First-principles data

According to DFT (r2SCAN), an O atom (bonded to 1 In, 1 Ga and 2 Zn; 3.37 Å from the defect) at an O vacancy holding one H (charge +1; as H on metal; the missing O was bonded to 1 In, 1 Ga and 1 Zn; nearest metals In at 1.7 Å, Zn at 2.1 Å, Ga at 2.4 Å, In at 3.2 Å and In at 3.4 Å) in amorphous oxide with a metal composition of In:Ga:Zn = 2:3:1 (remark: such values missed their lab check; a learned potential made the glass; includes a lasting rearrangement of the glass; the sign means little, as η is near 1) has a ¹⁷O C_Q of -2.21 MHz and an electric-field-gradient (EFG) asymmetry η of 0.94. At the LAK on r²SCAN geometries level, an O atom (bonded to 4 Zn at 1.95 to 1.99 Å) in amorphous Ga-Zn oxide (Ga:Zn = 1:5) (defect-free, quenched sample 4) (remark: such values missed their lab check; a learned potential made the glass) shows a ¹⁷O C_Q of 1.22 MHz. According to LAK on r²SCAN geometries, an O atom (bonded to 3 Ga at 1.84 to 2.14 Å) in glassy Ga2O3 (quenched sample no. 8, free of defects) (remark: such values missed their lab check; a learned potential made the glass) has a ¹⁷O C_Q of 4.47 MHz. At the r²SCAN with semicore states level, an O atom (bonded to 3 In and 1 Ga at 1.94 to 2.32 Å) in amorphous In-Ga oxide (In:Ga = 2:1) (defect-free, quenched sample 6) (remark: such values missed their lab check; a learned potential made the glass) shows a ¹⁷O C_Q of -2.67 MHz.